Calculated properties

crystal & space group & theory & result \\
\hline
Ba$_{2}$BrCu$_{2}$H$_{5}$ & P6$_{3}$/mmc, hexagonal & r²SCAN+rVV10 & theoretical density 4.42 g/cm^3; decomposition energy (negative if stable) 117 meV per atom; atomization energy per atom 3.19 eV/atom \\
Al$_{2}$Be$_{2}$S$_{5}$ & C2/c, monoclinic & HSE06 hybrid DFT & calculated energy band gap 3.1 eV \\
As$_{2}$BaIn$_{2}$ & P2$_{1}$/m, monoclinic & r2SCAN meta-GGA & calculated smallest direct band-gap energy E$_{g}$,dir 0.37 eV \\
AsBrSe & P3m1, trigonal & derived from diffusion Monte Carlo on cohesion (with LDA's fixed nodes, against r²SCAN+rVV10) & decrease in E$_{coh}$ on going to DMC 0.20 eV/atom \\